compound, space group, functional, heat of formation [eV per atom]
monoclinic InAlP2, Cm, PET-OMAD-S (machine-learned potential), -0.38
monoclinic SnSi5C6, Pm, GGA-PBEsol, -0.03